DFT results

r2SCAN gives iron-niobium-germanium-boron metallic glass (69 at.% Fe, 7 at.% Nb, 6 at.% Ge and 18 at.% B) (remark: a learned potential made the glass) a harmonic specific heat at 500 K of 0.457 J/(g K) and a harmonic specific heat at 600 K of 0.465 J/(g K).

r2SCAN+rVV10 gives a-Al26.2La19O29.1N25.8 (remark: a learned potential made the glass) a Cahill-Pohl lower limit to the thermal conductivity at room temperature of 0.95 W/(m·K), a Cahill-Pohl minimum thermal conductivity at high temperature of 1.1 W/(m·K), a longitudinal wave velocity of 5.64 km s⁻¹ and a transverse sound velocity of 2.94 km s⁻¹.

r2SCAN+rVV10 predicts that amorphous Zr66Al34 oxide (remark: a learned potential made the glass) has a harmonic specific heat at 500 K of 0.627 J/(g K) and a harmonic specific heat at 600 K of 0.651 J/(g K).

r2SCAN+rVV10 gives a-Si-B-Ca-O (cation ratio Si:B:Ca = 46:37:17) (remark: a learned potential made the glass) a material density of 2.369 g/cm^3, an elastic modulus of 56.156 GPa, an average cation coordination of 4.062, an average bond length of 1.756 Å and a formation energy of -2.877 eV atom⁻¹.